With r²SCAN, we obtain for CaLaCuAu (F-43m) (remark: metallic, and in good metals electrons carry most of the heat) a κe (Wiedemann–Franz, 300 K) of 25 W/mK, a Pugh's ratio B/G of 2.56, a vl of 3.48 km/s, a shear wave velocity of 1.76 km/s, an average sound speed v_avg of 1.97 km/s, a Debye characteristic temperature of 203 K and a theoretical minimum κL of 0.47 W/mK.
With HSE, we obtain for GeNbTe6 (C2/m) a computed Eg (with SOC) of 0.00 eV.
With r2SCAN+SOC, we obtain for TaPtAl (F-43m) an energy separation of the spin-split valence bands of 370 meV, a conduction-band spin splitting of 7 meV and a conduction-band spin-splitting coefficient α of 0.37 eV Å.
Calculations on Fe3Pt4Zn (Pmmm) with r²SCAN yield a Fe 3d contribution to N(EF) in states per eV per Fe atom of 0.69, a Pt 5d contribution to N(EF) in states per eV per Pt atom of 0.25 and a Zn 3d contribution to N(EF) in states per eV per Zn atom of 0.011.
Calculations on Na16Ba6N (Im-3m) with r²SCAN yield a computed energy gap of 0.0 eV.
Calculations on Cs3KTl2H6 (P-3m1) with r2SCAN+rVV10 yield a K-site Vzz of -0.34 ×10²¹ V/m², a K quadrupolar asymmetry parameter ηQ of 0.00, a magnitude of the K quadrupole coupling constant of 0.501 MHz, a K NQR frequency ν_NQR (highest line) of 0.250 MHz, a Tl-site Vzz of -29.4 ×10²¹ V/m² and a Tl quadrupolar asymmetry parameter ηQ of 0.00.
With r²SCAN, we obtain for Cu2CoTe3 (C2/m) a number of 5p electrons per tellurium atom in filled states of 4.4 and a Te 5p-band center vs. EF (occupied states) of -3.53 eV.
With r²SCAN, we obtain for Sr4Rh2TiO9 (P321) a number of 4d electrons per rhodium atom in filled states of 7.3, a normalized first moment of the occupied Rh 4d projected density of states about the VBM of -2.69 eV, a number of 3d electrons per titanium atom in filled states of 2.0, a normalized first moment of the occupied Ti 3d projected density of states about the VBM of -4.14 eV, a number of 2p electrons per oxygen atom in filled states of 5.1 and a normalized first moment of the occupied O 2p projected density of states about the VBM of -3.63 eV.
With r²SCAN, we obtain for Pd6CuAg2 (Fmmm) a distance between the nearest copper and silver atoms of 2.72 angstrom and a shortest Pd–Pd distance of 2.73 angstrom.
With r²SCAN, we obtain for Na3Ga(SO4)3 (R-3) an ab-plane hole mass of 15 m_0 and a hole effective mass along the c axis of 39 m_0.
Calculations on MoPd6Sn (P4/mmm) with r²SCAN yield a magnetic moment on the molybdenum atom of 1.27 μB.
Calculations on Cu4MnS5 (I-4) with r²SCAN yield a distance between the nearest copper and sulfur atoms of 2.23 angstrom and a distance between the nearest manganese and sulfur atoms of 2.28 angstrom.
With r2SCAN+rVV10, we obtain for germanium(II) sulfide (GeS) (P3m1) a magnitude of the S quadrupole coupling constant of 6.07 MHz and a S NQR frequency ν_NQR (highest line) of 3.04 MHz.
With r2SCAN+rVV10, we obtain for Ba4TeSe2S (Imma) a mh* along a of 0.60 m_0, a b-axis hole mass mh,b of 0.78 m_0 and a hole effective mass along the c axis of 1.4 m_0.
Calculations on FeNiIrZn (I-4m2) with r²SCAN yield a real part of the dielectric function at 633 nm of 4.4 and an optical dielectric constant (imaginary part, 633 nm) of 28.
With r²SCAN, we obtain for K2PbO3 (Cmc21) a me* of 0.53 m_0.